According to rVV10, WMo2TiSe8 (tungsten molybdenum titanium selenide) (P3m1) has a bulk modulus of 48 GPa.
According to r2SCAN meta-GGA, the Ta-Cr-Mo compound Ta5Cr4Mo (P4/mmm) (using the Ta5W4Mo cell parameters) has a bulk modulus of 148 GPa.
At the MACE-MPA-0 (machine-learned potential) level, CrRh5 (Cmmm) shows a bulk modulus of 268 GPa.
According to r2SCAN meta-GGA, La2Lu2In2O (I4/mmm) has a bulk modulus of 63 GPa.
According to PET-MAD-S 1.6+D3(BJ) (machine-learned potential), AgCd2GaS4 (silver cadmium gallium sulfide) (I-42m) has a bulk modulus of 64 GPa.
At the PET-OMat-S (machine-learned potential) level, the Pd-Cu-Au compound PdCuAu6 (I4/mmm) shows a bulk modulus of 138 GPa.
At the GFN1-xTB (tight binding) level, Ga2Al2NP3 (P3m1) shows a bulk modulus of 73 GPa.
At the DFT (PBEsol) level, RbCrTeO6 (P312) shows a bulk modulus of 55 GPa.
At the r2SCAN meta-GGA level, V4Fe2NiPtSn4 (I-4) (using the Nb4Fe2NiPtSn4 cell parameters) shows a bulk modulus of 108 GPa.
At the SevenNet-l3i5 (machine-learned potential) level, CdZn2Se2Te (P3m1) shows a bulk modulus of 47 GPa.
According to PET-OMAD-S+D3(BJ) (machine-learned potential), ordered Ga0.5Al0.5As (C2/m) has a bulk modulus of 65 GPa.
According to MACE-MPA-0 (machine-learned potential), the Ti-Mo compound Ti5Mo (P-3m1) (using the V5Mo cell parameters) has a bulk modulus of 264 GPa.
At the DFT (PBEsol) level, Na2MnF6 (C2/m) (on the lattice of Ag2MnF6) shows a bulk modulus of 27 GPa.
According to MACE-MPA-0 (machine-learned potential), CaMgCu2As2 (calcium magnesium copper arsenide) (P-3m1) has a bulk modulus of 60 GPa.
At the DFT (PBEsol) level, Mn3Ir (Pm-3m) (remark: doubtful: the cell is unstable against strain in DFT) shows a bulk modulus of 314 GPa.
At the rVV10 level, C18H12Br4 (P-1) shows a bulk modulus of 13 GPa.
At the PET-MAD-S 1.6 (machine-learned potential) level, Ag4Cl2IBr (Ama2) shows a bulk modulus of 24 GPa.
At the PET-MAD-S 1.6+D3(BJ) (machine-learned potential) level, CdHg2ZnTe4 (cadmium mercury zinc telluride) (P-4m2) shows a bulk modulus of 43 GPa.
At the r2SCAN meta-GGA level, LaRhGa4Si2 (lanthanum rhodium gallium silicide) (P4/mmm) shows a bulk modulus of 100 GPa.
According to PET-MAD-S 1.6 (machine-learned potential), IrAgS4 (iridium silver sulfide) (P2/m) has a bulk modulus of 59 GPa.
At the HSE06 hybrid DFT level, the Sc-Fe-Al-Sn compound Sc2FeAl4Sn2 (I4/mmm) shows a bulk modulus of 91 GPa.
At the r2SCAN meta-GGA level, SrY4Ag5 (P4/mmm) shows a bulk modulus of 61 GPa.
At the r2SCAN+D3(BJ) level, VW3Se7Te (P3m1) shows a bulk modulus of 49 GPa.
At the PET-OMat-S (machine-learned potential) level, Au7Si (gold silicide) (Fm-3m) shows a bulk modulus of 132 GPa.